First-principles data

| Formula | Space group | System | Theory | Remark | Result |
|---|---|---|---|---|---|
| OSiO/Ir(111) adsorption system | - | - | RPBE//rev-vdW-DF2 | the same calculation in rev-vdW-DF2 missed its lab check | ΔE_form with H2O, SiH4 and H2 gases as the energy reference -0.41 eV |
| amorphous Nb2O5 | - | reaction Nb-O + H2O → Nb-OH + H-O of one molecule with one Nb-O bond, at one 2.05 Å bond picked as typical, with the attacked Nb bonded to 7 O, and the leaving O to 2 Nb at an angle of 110° to the bond | rev-vdW-DF2 on r2SCAN+rVV10 geometries | barely checked against measurements; a learned potential made the glass; other bonds change too; probably about 0.2 eV too low, to judge by coupled cluster on molecules; the search is unsure in glasses with a metal; the attacked bond doesn't fully break | relative TS energy ΔETS (w.r.t. the gas-phase reactant and guest-free glass) 0.77 eV |
| low-density a-InGaZnO4 model with ρ = 5.53 g·cm⁻³ | - | O atom (bonded to 1 In and 2 Ga at 1.81 to 2.18 Å), defect-free, quenched sample 5 | HSE06 on r2SCAN geometries | such values missed their lab check; a learned potential made the glass; the sign means little, as η is near 1 | ¹⁷O C_Q -4.20 MHz |
| C | Fd-3m | Sb at a substitutional site (Sb_C), in its lowest form at each charge | hybrid DFT (HSE06) | it may have changed its form | CTL (+1/0) from the valence band edge at +1% strain, [110] uniaxial loading, most favourable orientation 4.915 eV |
| gas-phase fragmentation reaction [GeF(NH2)2]⁺ → [NH2]⁺ + GeF(NH2) | - | - | ωB97M-V//ωB97X-D3(BJ) | not checked against measurements | D(0 K) 5.32 eV |
| aqueous-phase Sc–O bond scission by HF + H3O⁺ in the Sc2O3 model cluster ScF2(H2O)-OSc(OH)2(H2O) | - | 3 further explicit waters, etchant at 1 mol/L, its parts already together, an alternative to the lowest path found, a path on which the metal first binds the new group | ωB97M-V/SMD//B3LYP-D4 | this method missed its lab check; the metal has fewer neighbors than in many solids, so may react far more easily than its film; the metal may hold too few waters; ωB97M-V's barriers on metals are below measured ones; forms with a further bridge, which can be much lower, were left out | activation free energy at 25 °C (largest rise from the reactants or any earlier minimum) 51.4 kJ/mol |
| the gas-phase dissociative ionization e⁻ + POF2 → POF⁺ + F + 2 e⁻ | - | - | r2SCAN-D4//ωB97X-D3(BJ) | not checked against measurements | 0 K thermochemical limit for the reaction 15.16 eV |
| diamond cubic Si | - | complex of a Cl interstitial defect and S at a substitutional site (Cl_i–S_Si), charge 0, spin 1/2, about Cs symmetry | DD-PBE0 on HSE06 geometries | - | total spin population on the Cl atoms 0.03 electrons; total spin population on the S atoms 0.02 electrons; total spin population on the Si atoms 0.95 electrons |
| gaseous GaCl3(NH3) | - | name: amminetrichlorogallium | binary-encounter-Bethe (BEB) theory on Hartree-Fock orbitals with an ωB97M-V threshold | not checked against measurements | maximum total EI cross section 14.6 Å²; electron energy at the peak of the ionisation cross section 74 eV |
| Hf2Si2O5N2 (amorphous) | - | reaction Hf-N + HF → Hf-F + H-N of one molecule with one Hf-N bond, at one 2.12 Å bond picked for a low product, with the attacked Hf bonded to 3 N and 3 O, and the leaving N to 2 Si and 1 Hf at angles of 121° and 123° to the bond | r2SCAN+rVV10 | this method missed its lab check on reaction energies; a learned potential made the glass; other bonds change too; the search is unsure in glasses with a metal; the molecule splits at another bond first; the attacked bond doesn't fully break | free energy change of the reaction at 25 °C with every gaseous species at 1 bar -1.67 eV; free energy change of the reaction at 400 °C with every gaseous species at 1 bar -1.08 eV; free energy change of the reaction at 900 °C with every gaseous species at 1 bar -0.32 eV |
| gas-phase dissociation HCOOMe → O2CH + CH3 | - | parent molecule: methyl formate | B2GP-PLYP-D3(BJ)//ωB97X-D3(BJ) | not checked against measurements | dissociation energy at 0 K 3.88 eV |
| aqueous-phase Si–O bond cleavage by H2O in a Si(CH3)(OH)2-OSiH3 cluster model of low-k organosilicate glass | - | 3 further explicit waters, in pure water, associative path | r2SCAN-D4/SMD//B3LYP-D4 | this method missed its lab check; the change with temperature is unreliable | lg(k/s⁻¹) per bond from Eyring theory in pure H2O at 80 °C -2.6; lg(k/s⁻¹) per bond from Eyring theory in pure H2O at 160 °C -1.6 |
| SiCl4 on fluorinated monoclinic HfO2(-111) with 18.3 F/nm² | - | coverage 0.76 per nm², intact | RPA+rSE@PBEsol//r2SCAN+rVV10 | not checked against measurements; the surface is metastable, as it has a lower form | binding energy to the surface (negative if bound) -0.42 eV |
| bare Co(0001) versus methylated amorphous SiO2 (a model of SiOCH), with 2.8 Si-CH3 and 1.4 OH per nm² | - | initial uptake of tricarbonyl(trimethylenemethane)ruthenium after the inhibitor bis(dimethylamino)dimethylsilane (100 Pa; a full layer wherever it stays), precursor at 10 Pa | transition-state theory on r2SCAN+rVV10 (no better than guessing on published processes) | this method missed its lab check on sticking probabilities; first steps on ideal surfaces, not a film's selectivity; one patch of a glass that a learned potential made; the slab may have a lower form; this approach missed its lab check on selectivity; uptake on Co(0001) may be too high; uptake on SiOCH may be too high | log10(R_Co(0001)/R_SiOCH) for uptake at 250 °C 18.5; log10(R_Co(0001)/R_SiOCH) for uptake at 350 °C 16.2 |
| He + Ta system (two neutral atoms in free space) | - | lowest electronic state found, relative to the separate atoms | scalar-relativistic r2SCAN | not checked against measurements | interaction energy at a separation of 0.1 Å 9053.9 eV; interaction energy at a separation of 0.125 Å 6197.4 eV; interaction energy at a separation of 0.15 Å 4438.7 eV; interaction energy at a separation of 0.2 Å 2464.8 eV; interaction energy at a separation of 0.25 Å 1491.1 eV; interaction energy at a separation of 0.3 Å 969.8 eV |
| alpha-Si3N4 | - | Li interstitial defect (Li_i) | hybrid DFT (HSE06) | this charge state isn't settled | r_min(Li–N), charge state q = -1 2.23 Å |
| conversion of aqueous [In(H3SiO4)(H2O)5]²⁺ to [In(H3SiO4)2(H2O)4]⁺ by uptake of H3SiO4⁻ and loss of H2O | - | ligand, in any protonation state: silicate | ωB97M-V/C-PCM//B3LYP-D4 with no outer waters | the same calculation in ωB97M-V/SMD missed its lab check | decadic logarithm of the complexation constant at 25 °C 22.9 |
| amorphous 1:4:1 indium-gallium-zinc oxide | - | O atom (bonded to 3 Ga at 1.85 to 1.97 Å), defect-free, quenched sample 2 | LAK on r2SCAN geometries | such values missed their lab check; a learned potential made the glass | ¹⁷O C_Q 5.18 MHz |
| complexation of aqueous [Hf(HPO4)(OH)2(H2O)3] by H3PO4 to form [Hf(HPO4)(H2PO4)(OH)(H2O)3] with loss of H2O | - | ligand, in any protonation state: phosphate | r2SCAN-D4/SMD//B3LYP-D4 with no outer waters | not checked against measurements, and ωB97M-V/SMD's mean absolute error on binding constants is 8.1 log units | log Keq at 25 °C 9.8 |
| CHC(CF3)O/Cu(111) adsorption system | - | - | rev-vdW-DF2 | - | d_min(C–Cu), adsorbate C to surface Cu 2.02 Å; d_min(O–Cu), adsorbate O to surface Cu 1.97 Å; intra-adsorbate C–H bond length 1.10 Å; longest carbon-carbon bond length in the adsorbate 1.54 Å; intra-adsorbate C–O bond length 1.28 Å; intra-adsorbate C–F bond length 1.35 Å |
| an antiparallel bilayer of ZrSe2 in AbC AcB stacking | - | at -4% biaxial strain, sites lettered from the bottom, anions in capitals | HSE06-D3(BJ) on r2SCAN+rVV10 geometries | not checked against measurements | dipole potential step (upper vacuum relative to lower vacuum) 81.2 mV |
| *CH2CHCH2 + *O → *CH2CHCH + *OH on Co(0001) | - | - | r2SCAN+rVV10//rev-vdW-DF2 | not checked against measurements | reaction energy with each species adsorbed separately 0.22 eV |
| 4H-SiC | P63mc | Ni on Si's site, 4H polytype, charge 0, spin 1, on the hexagonal site of Si, about Cs symmetry, nucleus: Si with 4 C at 1.87 to 1.89 Å, 3.11 Å from the atom with the most spin, mean of 2 alike | PBEsol on HSE06 geometries | the isotropic part lacks core polarization | isotropic HFCC of ²⁹Si -7.95 MHz; ²⁹Si anisotropic HFCC A_aniso (A∥ = A_iso + 2A_aniso) -0.84 MHz |
| amorphous Al2O3 surface with an OH density of 7.2 nm⁻² | - | reaction O-H* + MoOCl4 → O-MoOCl3* + HCl at a full inhibitor layer of (dimethylamino)trimethylsilane (bound by SiMe3(NMe2) + H* → SiC3H9* + C2H7N; 2.7 per nm²), less one molecule per cell,, 1.11 nm² cell | r2SCAN+rVV10 | one patch of a glass that a learned potential made; the slab has a lower form | reacting H–Cl bond distance at the saddle point 1.51 Å; reacting Mo–O bond distance at the saddle point 1.90 Å; reacting O–H bond distance at the saddle point 1.29 Å; reacting Mo–Cl bond distance at the saddle point 2.73 Å |